RhAsS (Pca21), (010) face, 11.5 Å film by DFT-HSE06 => electron affinity 4.50 eV
LiFeSn2O6 (C2/c), (001) face, 11.0 Å film by DFT-r2SCAN (remark: not the ground state) => electron affinity 5.58 eV